Computed values

formula, case, functional, shortest bond from adsorbate O to surface Ir [Å], shortest bond from adsorbate C to surface Ir [Å], O-C bond length within the adsorbate [Å], C-C bond length within the adsorbate [Å], C-F bond length within the adsorbate [Å]
adsorbed CF2C(O)O on Ir(111) with preadsorbed F at 7.8 atoms/nm², surface cell area 1.03 nm², rev-vdW-DF2, 2.06, 2.12, 1.29, 1.52, 1.35